Simulation summary

monoclinic Zr2TiN2 (C2/m, no. 12), (010) surface, 4.6 Å thick layer; r2SCAN+SOC; theoretical band gap 0.0 eV
Bi3SbS6, film, in (110) orientation,, roughly 8 angstroms thick, using the ordered phase's crystallographic axes, outermost sulfur atoms replaced by oxygen; HSE06 hybrid DFT; theoretical band gap 1.8 eV
hexagonal MgScAu2Si2 (P-6m2, no. 187), (11-20) surface, 8.4 Å thick layer; HSEsol+SOC; theoretical band gap 0.0 eV
YNb2B6, film, in (10-10) orientation,, thickness ≈ 14 Å, indexed as {11-20} in the underlying hexagonal cell, Cr substituted for the outermost Nb; HISS; theoretical band gap 0.0 eV
monoclinic ordered Cs0.25K0.25Na2.5As (C2/m, no. 12); HSE06 hybrid DFT; theoretical band gap 0.3 eV
monoclinic BiSb3Se4Te2 (Cm, no. 8), 2D sheet, 2-layer slab; HSE03; theoretical band gap 1.0 eV
tetragonal Mg6RhAg (I4/mmm, no. 139); HSE06 hybrid DFT; theoretical band gap 0.0 eV
Pt2Se3Te (C2/m), sheet, 3 layers; HSE06 hybrid DFT; theoretical band gap 0.3 eV
trigonal Rb2LiTiCl6 (P-3m1, no. 164), (10-10) surface, 12.1 Å thick layer; HSE12s (remark: doubtful: the cells may differ in a second way, such as a distortion that only some of them made, so their differences needn't come from the stated change); theoretical band gap 3.5 eV
Hf2Au3 (P4/nmm), (100) surface, 7.0 Å film; HSE06 hybrid DFT; theoretical band gap 0.0 eV
orthorhombic CaLaNiCu (Amm2, no. 38), (110) surface, 4.3 Å thick layer; HSE06 hybrid DFT; theoretical band gap 0.0 eV
orthorhombic ordered Hf0.5Zr0.5IrW (Imm2, no. 44); MS-B86bl; theoretical band gap 0.0 eV